First-principles data

r²SCAN+rVV10 run on pristine Ru(0001), loss peak (mostly the C-H stretch of CH3 bonded to Ru and Si) in the infrared difference spectrum (after less before, reacting groups only, field normal to the surface, 20 cm-1 line width) of the step Cl* + SiMe3* → SiMe3Cl (earlier: SiMe3Cl dissociates at its bond to Cl), 1.0 nm² cell (remark: not checked against measurements; the product may have lower forms) finished: equivalent single-line IR intensity of the bleach (peak-height basis, per cell) = 5.0 km/mol
r²SCAN+rVV10 run on α-cristobalite SiO2(101) with a single-silanol density of 4.9 nm⁻², loss peak (mostly the bend of OH bonded to Hf and Si) in the infrared difference spectrum (after less before, reacting groups only, field normal to the surface, 20 cm-1 line width) of the step O-HfCl3* + H → O-HfCl2* + HCl (earlier: HfCl4 binds at O-H and loses Cl as HCl), 1.6 nm² cell (remark: not checked against measurements; the product may have lower forms) finished: equivalent single-line IR intensity of the bleach (peak-height basis, per cell) = 120 km/mol